Calculated properties

low-density a-InGaZnO4 model with ρ = 5.53 g·cm⁻³, In atom (bonded to 5 O; 3.64 Å from the defect) at an O vacancy holding one H (charge +1; as H on metal; the missing O was bonded to 1 In and 2 Ga; nearest metals Ga at 1.8 Å, Ga at 1.8 Å, In at 2.2 Å, Zn at 3.4 Å and In at 3.4 Å) / HSE06 on r2SCAN geometries (remark: such values missed their lab check, which had only other elements; a learned potential made the glass; the sign means little, as η is near 1) / quadrupole coupling constant C_Q of ¹¹⁵In -208 MHz